Calculated properties

We ran PET-OMat-S (machine-learned potential) on orthorhombic CSi5Sn2 (#35) and found that its lowest zone-center optical phonon frequency (negative if imaginary) is 71.15 cm^-1.

We ran DFT (PBE) on a two-dimensional crystal of BiSbSeTe2 (in-plane uniaxial ε = +3.2%, ⊥ shortest lattice translation, other dimensions kept constant) and found that its lowest zone-center optical phonon frequency (negative if imaginary) is 36.67 cm^-1.

When TiGe2TaO6 (P4/mmm) is calculated with MACE-MPA-0 (machine-learned potential), the lowest zone-center optical phonon frequency (negative if imaginary) is -200.9 cm^-1.

When hexagonal ordered Ge0.75Si0.25 (#187) (-1% [0001] uniaxial strain) is calculated with PET-OMAD-S (machine-learned potential), the lowest zone-center optical phonon frequency (negative if imaginary) is 50.48 cm^-1.

When B2 CoFe (#221) (+2% biaxial strain parallel to (001), zero out-of-plane strain) is calculated with MEAM (force field), the lowest zone-center optical phonon frequency (negative if imaginary) is 263.7 cm^-1.

When cubic ordered Zn0.5Cd0.5 (#227) is calculated with DFT (PBE), the lowest zone-center optical phonon frequency (negative if imaginary) is 102.6 cm^-1.

When tetragonal Pb4Se5Sn (#139) is calculated with GFN1-xTB (tight binding), the lowest zone-center optical phonon frequency (negative if imaginary) is -25.00 cm^-1.

We ran DFT (PBEsol) on wolframite-type ScTaO4 (P2/c) (-4.5% biaxial strain in the (001) plane) and found that its lowest zone-center optical phonon frequency (negative if imaginary) is 113.0 cm^-1.

We ran PET-OMat-S (machine-learned potential) on tetragonal Ag2RhRu (#123) and found that its lowest zone-center optical phonon frequency (negative if imaginary) is -71.69 cm^-1.

When orthorhombic ReTa (#65) is calculated with DFT (PBE), the lowest zone-center optical phonon frequency (negative if imaginary) is 137.1 cm^-1.

When triclinic B4KNa7O10 (#1) is calculated with MACE-MPA-0 (machine-learned potential), the lowest zone-center optical phonon frequency (negative if imaginary) is 71.88 cm^-1.

We ran WC on wurtzite AsGa (#186) and found that its lowest zone-center optical phonon frequency (negative if imaginary) is 53.84 cm^-1.